{"compound": "monoclinic hafnium oxide", "system": "N_O–N_O center, on the O site with 4 Hf neighbours at a mean 2.20 Å and the O site with 4 Hf neighbours at a mean 2.20 Å, net spin 0 μB at charge 0 and 1 μB at charge -1, in a metastable form at charge 0", "method": "HSE06", "remark": "one charge is never the lowest (negative U); a lower electronic state was found; such energies were too low in their lab check", "vertical optical transition energy for electron ionization at q = -1 [eV]": 5.30}
{"compound": "bixbyite indium oxide", "system": "N_O center, net spin 1 μB at charge 0 and 0 μB at charge -1", "method": "HISS", "remark": "such values missed their lab check", "vertical optical transition energy for electron ionization at q = -1 [eV]": 2.13}